YZrTaO6 [P42nm] by r²SCAN+rVV10 -> average volume per atom 13.0 Å3/atom
HfTi2 [P-62m], on the lattice of HfZr2 by r²SCAN+rVV10 -> density of states N(E) averaged over approximately EF ± 0.2 eV 1.104 states/eV per atom